| compound | system | theory | remark | result |
|---|---|---|---|---|
| Ru(0001)-(1×1)-H with H in all fcc hollows | B atom (bonded to 4 H, and to 3 Ru of the surface) of intact adsorbed BH3, coverage 0.99 per nm² | RPBE ΔSCF on r²SCAN+rVV10 geometries | its lab check passed, but had no case like this; a bond of the surface opens | B 1s core-level binding energy relative to E$_{F}$ (calibrated against one experimental peak) 189.49 eV |
| amorphous indium gallium zinc oxide with an atomic ratio of In:Ga:Zn = 3:1:1 | In atom (bonded to 5 O at 2.09 to 2.17 Å) (the higher in coupling of 2 such), defect-free, quenched sample 8 | HSE06 on r²SCAN geometries | such values missed their lab check, which had only other elements; a learned potential made the glass | ¹¹⁵In NQCC (C_Q) 249 MHz |
| beta-silicon nitride | Nb incorporated on the Si sublattice (NbSi), charge -1, spin 1, about Cs symmetry, nucleus: Nb with 5 N at 1.96 to 2.60 Å, part of the defect and with the most spin | r²SCAN on HSE06 geometries | transition-metal guests' couplings missed their lab check; much of the isotropic part may be the PAW potential's error; the PAW potential put a test molecule's isotropic part far off; the orbital term is left out, and may be large; in a test radical the isotropic part was over 25% off the all-electron value | isotropic HFCC of niobium-93 -222 MHz |
| amorphous InGaZnO4 (cooled at 270 K/ps) | In atom (with a share of the trapped electrons; neighbours O at 2.10, 2.14, 2.26, 2.29 and 2.61 Å; nearest metal Zn at 2.87 Å; 1.84 Å from the defect) at an O vacancy with one H 2.3 Å away (charge -1; as H on metal; the missing O was bonded to 2 In and 2 Zn; the metals nearest to the vacant site are Zn at 1.6 Å, In at 1.8 Å, Zn at 1.9 Å, In at 2.3 Å and Ga at 3.4 Å) | HSE06 on r²SCAN geometries | such values missed their lab check, which had only other elements; a learned potential made the glass; it may ionize in a larger cell; metals trap two of the electrons, and in HSE06 such forms are almost never as stable as charge +1 | ¹¹⁵In NQCC (C_Q) 344 MHz; electric-field-gradient (EFG) asymmetry η 0.77 |
| amorphous indium-gallium oxide (1:2 In:Ga) | O atom (bonded to 2 In and 1 Ga; 3.85 Å from the defect) at an O vacancy (charge 0; the missing O was bonded to 3 Ga; nearest metals Ga at 1.5 Å, Ga at 1.5 Å, Ga at 2.4 Å, Ga at 3.0 Å and Ga at 3.0 Å) | HSE06 on r²SCAN geometries | such values missed their lab check; a learned potential made the glass | C_Q(¹⁷O) 3.19 MHz |
| hydrogen interfacial diffusion at the coincidence-lattice interface of Cu(111) against N-terminated WC-type TaN(0001) | matched at 4:3 surface cells, rotated by 30°, TaN strained by -0.6% and -0.6% | RPBE | the same calculation in r2SCAN missed its lab check; an idealized interface | [$\bar{1}$01] diffusion activation energy, migration plus any defect formation 0.86 eV; [1$\bar{2}$1] diffusion activation energy, migration plus any defect formation 0.86 eV; change in diffusion activation energy from bulk to boundary (direction of lowest activation energy) 0.55 eV; E$_{a}$,gb(min) − E$_{a}$,bulk + ΔE$_{seg}$ -0.02 eV |
| P-4m2 Si$_{3}$Ge with 7.5×10²⁰ Be atoms/cm³ occupying 2.08% of the Si positions | ordered alloy, periodic array of neutral dopants, site beside 2 Si and 2 Ge, at the undoped r2SCAN lattice, site symmetry mm2, no spin-orbit coupling | TASK on r²SCAN geometries | the same calculation in HSE06 missed its lab check; another form is close in energy, and other methods may prefer it | calculated change in E$_{g}$ on adding as many holes to the undoped host in jellium 0.034 eV; hole optical effective mass (undoped host, same hole concentration, jellium background) 0.346 mₑ; unscreened intraband plasma energy ħω_p of the undoped host cell charged with an equal number of holes in jellium 2.45 eV |
| amorphous Ta2O5 with 4.7 OH per nm² | surface O atom (bonded to H and Ta, and to Ti of the adsorbate; 1.1 Å below the adsorbate-free surface's top heavy atom) beside the adsorbed product of the step O-Ti(NMe2)3* + H2O → O-Ti(NMe2)2(OH)* + HNMe2 (earlier: Ti(NMe2)4 binds at O-H and loses NMe2 as HNMe2), coverage 0.79 per nm² | PBEsol ΔSCF on r²SCAN+rVV10 geometries | its lab check passed, but had no case like this; one small patch, and a learned potential made the glass; the surface is metastable, as it has a lower form; the product may have lower forms | O 1s binding energy (referenced to the vacuum level of the adsorbate-free surface, calibrated to one measured line) 536.34 eV; O 1s binding energy shift relative to the substrate peak 1.00 eV |